Simulation summary

Formula, Functional, Remark, Bond dissociation energy at 0 K [eV]
gas-phase dissociation InMe2(NH3) → InMe(NH3) + CH3, ωB97M-V//ωB97X-D3(BJ), not checked against measurements, 1.30